Computed values

Within PBE+U, monoclinic KFeTe₂ [C2/c] is found to have a theoretical Eg^dir of 0.615 eV. Within LDA, cubic CdPd₂ [Fd3̄m] (remark: doubtful) is found to have a N(E) within ~0.2 eV of EF of 0.611 states/eV per atom.